First-principles data

Task: estimate the rVV10 result for zirconium diselenide (space group R3m).
Answer: elastic stiffness constant C33 41.48 GPa, elastic stiffness constant C44 5.88 GPa and ν_VRH 0.310

Task: estimate the PBEsol result for Mo2RhCo (space group I4/mmm).
Answer: elastic stiffness constant C33 466.3 GPa, elastic stiffness constant C44 182.0 GPa, ν_VRH 0.292, polycrystalline P-wave velocity 6.578 km s⁻¹, transverse sound velocity vt of the polycrystalline aggregate 3.563 km s⁻¹ and θD from the mean sound velocity 498.1 K

Q: What does PBEsol give for MgP2 (space group I4_122)?
A: The elastic stiffness constant C33 is 101.8 GPa, the elastic stiffness constant C44 is 28.76 GPa, the highest zone-center phonon frequency of the computed cell is 425.2 1/cm and the ν_VRH is 0.312.

Task: estimate the PBEsol result for Ca2Pb2AsP (space group P4mm).
Answer: elastic stiffness constant C33 67.12 GPa, elastic stiffness constant C44 17.73 GPa, highest zone-center phonon frequency of the computed cell 305.2 1/cm, ν_VRH 0.280, polycrystalline P-wave velocity 3.457 km s⁻¹ and transverse sound velocity vt of the polycrystalline aggregate 1.912 km s⁻¹

Q: What does r2SCAN give for CdTiAl2 (space group P4/mmm)?
A: The elastic stiffness constant C33 is 191.3 GPa, the elastic stiffness constant C44 is 68.72 GPa, the ν_VRH is 0.227, the polycrystalline P-wave velocity is 6.151 km s⁻¹, the transverse sound velocity vt of the polycrystalline aggregate is 3.657 km s⁻¹ and the θD from the mean sound velocity is 471.0 K.

Task: estimate the PBEsol result for AlB2-type lutetium diboride.
Answer: elastic stiffness constant C33 357.6 GPa, elastic stiffness constant C44 189.3 GPa, ν_VRH 0.129, polycrystalline P-wave velocity 6.585 km s⁻¹, transverse sound velocity vt of the polycrystalline aggregate 4.298 km s⁻¹ and θD from the mean sound velocity 633.3 K

Task: estimate the AM05 result for Rb2CuAuC4 (space group P4/mmm) (1:1 superlattice).
Answer: elastic stiffness constant C33 346.7 GPa, elastic stiffness constant C44 1.42 GPa and ν_VRH 0.288